Q: What does DFT-r2SCAN give for C1 Na2 O7 P1 Tl1 (P21/m)?
A: The hole mass (along a) is 11 m_e.

Q: What does DFT-r2SCAN give for CaCePa2O8 (I-4m2)?
A: The hole mass (in the ab plane) is 1.7 m_e and the hole mass (along c) is 1.7 m_e.

Q: What does r2SCAN+rVV10 give for Cl2 Hf1 S2 (C2/m)?
A: The hole mass (at 2° from [101]) is 0.85 m_e and the hole mass (along [10−1]) is 6.7 m_e.

Q: What does r2SCAN+rVV10 give for Cs2IrCl4F2 (C2/m)?
A: The hole mass (at 16° from a) is 6.8 m_e, the hole mass (along b) is 14 m_e and the hole mass (at 16° from the normal to the ab plane) is 14 m_e.

Q: What does DFT-r2SCAN give for B2 Fr1 Li5 O6 (C2/c)?
A: The hole mass (at 3° from the normal to the ab plane) is 2.6 m_e and the hole mass (along b) is 4.9 m_e.

Q: What does r2SCAN+rVV10 give for Br4 Cu1 In1 (P-42c)?
A: The hole mass (in the ab plane) is 6.7 m_e and the hole mass (along c) is 5.5 m_e.

Q: What does DFT-r2SCAN give for Li5 O6 Re1 (C2/m)?
A: The hole mass (along b) is 2.4 m_e, the hole mass (normal to the ab plane) is 2.5 m_e and the hole mass (along a) is 4.0 m_e.

Task: estimate the DFT-r2SCAN result for LaAcPa2O8 (I-4m2).
Answer: hole mass (in the ab plane) 0.99 m_e and hole mass (along c) 6.9 m_e

Task: estimate the DFT-r2SCAN result for Ca5TiSn4(BO3)10 (P-1).
Answer: hole mass (at 2° from a) 3.4 m_e, hole mass (at 36° from [011]) 13 m_e and hole mass (at 20° from [1−11]) 23 m_e

Task: estimate the r2SCAN+rVV10 result for C8H6FKO3 (P21/c).
Answer: hole mass (along b) 7.4 m_e and hole mass (along c) 12 m_e

Q: What does DFT-r2SCAN give for Al2GeO4 (Ama2)?
A: The hole mass (along c) is 2.1 m_e, the hole mass (along b) is 4.3 m_e and the hole mass (along a) is 6.6 m_e.

Task: estimate the DFT-r2SCAN result for Ba2 Ga2 O5 (Imma).
Answer: hole mass (along a) 0.71 m_e and hole mass (along c) 9.9 m_e

Q: What does r2SCAN+rVV10 give for C18H14O4 (P-1)?
A: The hole mass (at 4° from [1−10]) is 16 m_e.

Task: estimate the r2SCAN+rVV10 result for C8H6CuN3 (P21/c).
Answer: hole mass (at 2° from a) 2.3 m_e and hole mass (at 2° from the normal to the ab plane) 40 m_e

Task: estimate the r2SCAN+rVV10 result for C16H4F10N4 (P-1).
Answer: hole mass (along [1−10]) 0.95 m_e

Task: estimate the r2SCAN+rVV10 result for K2GeTeS2 (C2/m).
Answer: hole mass (along b) 0.94 m_e, hole mass (at 5° from c) 1.0 m_e and hole mass (at 5° from the normal to the bc plane) 2.0 m_e